DFT results

Sr6NdAl7O18 [R-3, No. 148] / DFT-r2SCAN / E_f -3.21 eV per atom
Zn3GaSbTe3 [Pmm2, No. 25] / r²SCAN+rVV10 / E_f -0.42 eV per atom
Mg2Ga2SeS4 [P-3m1, No. 164] / r²SCAN+rVV10 / E_f -1.16 eV per atom
CsSbTe4 [P21/c] / r²SCAN+rVV10 / E_f -0.40 eV per atom
KTeO3 [Fm-3m, No. 225] / DFT-r2SCAN / E_f -1.34 eV per atom
CaCuO2 [Cmmm, No. 65] / r²SCAN+U / E_f -2.01 eV per atom
SrSnSe2 [R-3m, No. 166] / r²SCAN+rVV10 / E_f -1.36 eV per atom
K3Tc4O12 [Im-3m] / r²SCAN+rVV10 / E_f -1.78 eV per atom
RuC [F-43m], no spin / r²SCAN+rVV10 / E_f 0.38 eV per atom
Li2HgSiSe4 [I-42m, No. 121] / r²SCAN+rVV10 / E_f -0.81 eV per atom
CaInGaO4 [Pnma, No. 62] / DFT-HSE06 / E_f -2.13 eV per atom
Zr2TiCu3 [P63/mmc] / DFT-r2SCAN / E_f -0.11 eV per atom
Hf2Zr3AlSi2N [C2/c] / DFT-r2SCAN / E_f -1.00 eV per atom
AgAuAs2Te2 [Cc, No. 9] / r²SCAN+rVV10 / E_f -0.01 eV per atom
K2Ge2O3 [I213] / r²SCAN+rVV10 / E_f -1.64 eV per atom
PdBe2 [I4/mmm] / DFT-r2SCAN / E_f -0.35 eV per atom
PoTe5 [Cmcm, No. 63] / rev-vdW-DF2 / E_f 0.02 eV per atom
YInO2 [R3m, No. 160] / DFT-r2SCAN / E_f -2.51 eV per atom
GaSnNbO6 [Pna21, No. 33] / DFT-HSE06 / E_f -2.15 eV per atom
InAl4As5 [P21] / r²SCAN+rVV10 / E_f -0.56 eV per atom
Ba7Zr6TiO21 [R-3, No. 148] / DFT-r2SCAN / E_f -3.56 eV per atom
MgVO2 [R-3m] / r²SCAN+U / E_f -2.59 eV per atom
Cs2Ag2Cu2TaVTe8 [P1, No. 1] / r²SCAN+rVV10 / E_f -0.52 eV per atom
PtGa2Te4 [I4/m] / HSE06+D3 / E_f -0.37 eV per atom